Calculated properties

| compound | symmetry | system | theory | remark | result |
|---|---|---|---|---|---|
| Y8BTe4S3 | R-3m, No. 166 | neutral Y vacancy (V_Y) (6-fold site), 32-atom cell, from the pure elements | GGA-PBEsol | - | formation energy 2.99 eV |
| MgCd2Zn3S6 | P3m1 | As substituting for S (site 3 of 6), 1 in 24 | HSE | - | calculated widest gap near the Fermi level 1.125 eV; calculated gap between filled and empty levels 0.000 eV; net spin moment of the cell 1 μB; largest spin moment on one atom 0.315 μB |
| vanadium tantalum molybdenum sulfide (V2TaMoS8) | P-6m2, No. 187 | - | DFT-LDA | - | density of states within about 0.4 eV of the Fermi level 0.465 states/eV per atom; spin polarisation near the Fermi level -12.03 %; largest spin moment on one atom 0.770 μB |
| TaCo2Ni intermetallic | I-4m2, No. 119 | (100)-oriented surface, 5.4 Å film | r²SCAN | - | magnetic moment 0.70 μB per atom |
| Ti3Si5C8 | Cm | Ge substituting for Si (site 5 of 5), 1 in 10 | mBEEF | doubtful: it includes the strain energy of another functional's geometry | substitution energy 1.37 eV |
| NbRhCo2 | P4/mmm | Cu substituting for Rh, 1 in 8 | HSE | doubtful: it includes the strain energy of another functional's geometry | substitution energy 1.32 eV |
| Ta2S | P4/nmm | sheet, 1 layer | r²SCAN+D3(BJ) | - | cleavage energy 0.95 J/m² |
| Zn2Si3O8 | C2/m, No. 12 | neutral native Si interstitial (Si_i), 39-atom cell, from the pure elements | r²SCAN | - | formation energy 2.18 eV |
| hexagonal pentaniobium trisilicide | - | Pt at the Si position (Pt_Si), 1 in 12 | OFR2 | - | density of states within about 0.4 eV of the Fermi level 0.689 states/eV per atom |
| Sc6Fe3Zn3B2C | C2/m | - | GAM | - | magnetic moment 0.14 μB per atom |
| Mg3ZnGe2Si2O12 | P1, No. 1 | - | r²SCAN | - | formation energy -2.58 eV per atom |
| Zn4S2SeTe | I-4 | As substituting for Se, 1 in 5 | GAM | doubtful: it includes the strain energy of another functional's geometry | substitution energy 2.03 eV |
| lead tin sulfide (PbSnS2) | C2/m, No. 12 | (010)-oriented surface, 4.1 Å film | GGA-PBEsol | - | surface energy 0.22 J/m² |
| calcium bismuth ruthenium oxide (CaBi2RuO6) | R3, No. 146 | Cd at the Bi position (Cd_Bi) (site 1 of 2), 1 in 6 | r²SCAN | - | density of states within about 0.4 eV of the Fermi level 0.271 states/eV per atom; spin polarisation near the Fermi level -99.27 %; net spin moment of the cell 7 μB; largest spin moment on one atom 1.522 μB |
| Ti2MnFe intermetallic | Fm-3m, No. 225 | neutral antisite Fe on the Mn sublattice (Fe_Mn), 32-atom cell | r²SCAN | - | density of states within about 0.4 eV of the Fermi level 0.655 states/eV per atom; spin polarisation near the Fermi level -59.96 %; net spin moment of the cell 4.335 μB; largest spin moment on one atom 1.014 μB |
| GdNi2O4 | I41/a | - | PBEsol+DMFT | - | largest lasting moment of a d shell in the paramagnet 0.551 μB; largest instantaneous moment of a d shell 1.247 μB |